Computed values

SnAu2SrSe2S2 (C2, no. 5) by DFT-PBEsol (remark: doubtful: the cell and its end members may not have kept one structure) => alloy formation enthalpy from the I222 parent compounds SrAu2SnSe4 and SrAu2SnS4 2.750 meV per atom